Simulation summary

Within one-shot HSE06 on r2SCAN+rVV10 orbitals and geometries, a free-standing (011) film of 12 cation layers cut from polar orthorhombic (Pca21) Hf0.5Zr0.5O2 (polar axis c, Hf and Zr in alternate planes, with 1 × (OH⁻ added on the positive face and H⁺ added on the negative face) per 37 Å² cell) (remark: not checked against measurements; the bare film is only metastable; sensitive to the arrangement of H) is found to have a change in ionisation energy from the bare film (from the bulk band edge, mean of both faces) of 0.26 eV. Within one-shot HSE06 on r2SCAN+rVV10 orbitals and geometries, a substrate-free ZrO2 film with a thickness of 8 cation layers, cut parallel to the (101) plane of the polar Pca21 crystal (polar along c, each face carrying 1 NH in place of 1 O per 37 Å²) (remark: not checked against measurements; the bare film is only metastable; it may have no barrier to the lower form; sensitive to the arrangement of H; only metastable) is found to have a change in ionisation energy from the bare film (from the bulk band edge, mean of both faces) of -0.59 eV. a slab model of the tetragonal HfO2 (101) surface (P42/nmc, free-standing, 5 cation layers) (indexed in a 3.6 × 3.6 × 5.2 Å basis, double-sided H2O adsorption, 3 per side per 45 Å² cell) was studied in r2SCAN+rVV10 (remark: not checked against measurements; the bare film is only metastable; it may have no barrier to the lower form; sensitive to the arrangement of H; only metastable), where its change in ionisation energy from the bare film (from the bulk band edge, mean of both faces) equals -1.26 eV. Within r2SCAN+rVV10, a free-standing 4-cation-layer (10-10) slab of hexagonal P-3m1 La2O3 (indices based on a 3.9 × 3.9 × 6.1 Å unit cell, 2×1 supercell, coverage of 2 H2O per 48 Å² on each side) (remark: not checked against measurements; the bare film is only metastable; sensitive to the arrangement of H) is found to have a change in ionisation energy from the bare film (from the bulk band edge, mean of both faces) of -0.08 eV. a free-standing (001) film of 6 cation layers cut from θ (C2/m) Al2O3 (indexed on a 11.8 × 2.9 × 5.6 Å cell, 2×1 cell, with 1 NH3 taken up on each face per 34 Å² cell) was studied in r2SCAN+rVV10 (remark: not checked against measurements; sensitive to the arrangement of H), where its change in ionisation energy from the bare film (from the bulk band edge, mean of both faces) equals -3.10 eV.